Computed values

Crystal, System, Theory, Remark, Activation barrier (from the adsorbed state) [eV], Transition-state energy (relative to the separated reactants) [eV], Reverse barrier [eV], Overall barrier (largest rise from any state to a later one) [eV]
"Si(100)(2×1)-H, one H atop each dimer atom", "etch step H2O2(g) → H2O (near the surface, with no covalent bond to it) + O (on a further Si and a further Si), with the surface's Si-Si parted (the first reaction of H2O2 near the Si-Ge back bond of (*Ge)2(*SiH)SiH; Ge in place of two of the site's Si neighbours), 1.18 nm² surface cell", HSE06-D3(BJ)//r2SCAN+rVV10, r2SCAN+rVV10 missed its lab check on barriers; another bond may react more easily, 1.15, 0.88, 5.67, 1.15
amorphous SiO2 with 4.1 OH per nm², "etch step (*O)2SiF2 + PF3(g) → (*O)SiF3 + *OPF2 (PF3 breaking the Si-O back bond; once the site has reacted with 1 HF), at the Si that starts bonded to F at 1.57, F at 1.58, O at 1.60 and O at 1.61 Å, whose 1.61 Å bond breaks, 1.45 nm² cell", RPBE//r2SCAN+rVV10, "r2SCAN+rVV10 missed its lab check on barriers; one patch of a glass that a learned potential made; one site of one small amorphous model; the surface is metastable, as it has a lower form", 2.30, 2.38, 2.20, 2.38